Computed values

With HISS, we obtain for an O dangling bond (backed by one Si) with F in place of the O near the interface of amorphous SiO2 on monolayer MoS2 (3.4 Å into the amorphous SiO2 from interface 2) (remark: one site in one model; not checked against measurements) a passivation reaction energy (negative if exothermic) exchanging atoms with F2 molecules and O2 molecules (Fermi level at mid-gap of monolayer MoS2) of -3.87 eV.